Computed values

compound, case, theory, remark, result
β-Si3N4(0001) with 6.0 OH and 6.0 NH per nm², "etch step (*N)SiF3 + HF(g) → *NH + SiF4(g) (HF breaking the last Si-N back bond, with a neighbouring group of the surface as the proton's relay; once the site has reacted with 2 HF), 1.50 nm² cell", r²SCAN+rVV10, "one edge is a state of the slab's back; the surface is metastable, as it has a lower form", "calculated band gap of the thin slab before the reaction step, including surface states 4.61 eV; calculated gap between the highest occupied and lowest unoccupied levels of the thin slab, surface states included, after the step and loss of any gaseous product 4.64 eV"
OH-covered a-SiO2 with 4.1 OH sites per nm², "reaction O-H* + O-Ti(C5Me5)(OMe)2* → (O)2Ti(C5Me5)(OMe)* + MeOH (later ligand exchange; following O-H* + Ti(C5Me5)(OMe)3 → O-Ti(C5Me5)(OMe)2* + MeOH; the grafted Ti is bonded to one O of the surface), A_cell = 1.45 nm²", HSE06-D3(BJ)//r²SCAN+rVV10, may be largely strain; one patch of a glass that a learned potential made, "calculated E_gap (thin slab, incl. surface states, after reaction, any gas product removed) 4.37 eV; energy of the slab's highest occupied state with respect to vacuum after reaction and desorption of any gaseous byproduct -6.22 eV; vacuum-aligned lowest empty level of the slab after reaction and purge of any gaseous product -1.85 eV"
(2×1)-reconstructed Si(100) surface with each dimer atom capped by a single F, "etch step (*Si)2(*SiF)SiF + ClF(g) → (*Si)2SiF2 + *SiClF (ClF breaking the Si-Si dimer bond), A_cell = 1.18 nm²", HSE06-D3(BJ)//r²SCAN+rVV10, "its k-points omit Γ, so the gap may be too wide; the molecule's second half may instead land elsewhere or escape", "calculated Eg of the thin slab with adsorbed products, surface states included 1.91 eV"
H/Ge(111) at a coverage of one H on every top-layer Ge atom, "etch step (*Ge)3GeH + Br2(g) → (*Ge)2GeHBr + *GeBr (Br2 breaking the Ge-Ge back bond), A_cell = 1.25 nm²", HSE06-D3(BJ)//r²SCAN+rVV10, "its k-points omit Γ, so the gap may be too wide", "calculated band gap of the thin slab before the reaction step, including surface states 1.82 eV; vacuum-referenced highest occupied eigenvalue of the slab prior to the step -4.86 eV; lowest unoccupied level of the slab relative to the vacuum level before reaction -3.04 eV"
hydrogen-passivated Si0.5Ge0.5(100)-2×1 surface with a single H bonded to every dimer atom, "etch step (*Ge)(*Si)(*SiH)Ge(OH) + H2O(g) → (*Si)(*SiH)Ge(OH)2 + *GeH (H2O breaking the Ge-Ge back bond), Ge bound before reaction to one O (1.81 Å), two Si (2.40 and 2.47 Å) and another Ge (2.45 Å), of which the 2.45 Å bond breaks, 1.22 nm² in-plane cell", HSE06-D3(BJ)//r²SCAN+rVV10, "its k-points omit Γ, so the gap may be too wide; one random arrangement of the alloy", "calculated band gap of the thin slab before the reaction step, including surface states 2.04 eV; vacuum-referenced highest occupied eigenvalue of the slab prior to the step -5.28 eV; lowest unoccupied level of the slab relative to the vacuum level before reaction -3.24 eV; calculated band gap of the thin slab at the transition state, including surface states 1.92 eV; calculated Eg of the thin slab with adsorbed products, surface states included 2.17 eV"
bare AlN(10-10), "etch step *AlCl2 + HCl(g) → *AlCl2-Cl + H (on 1 N), where Cl is shared with Al (HCl splitting its H-Cl bond; once the site has reacted with 2 HCl), 0.93 nm² cell", HSE06-D3(BJ)//r²SCAN+rVV10, the molecule first splits at other atoms; the reference surface relaxed to a lower form; the saddle covers only a later part of the step; the site starts with other ligands than the equation's, "calculated band gap of the thin slab at the transition state, including surface states 3.47 eV"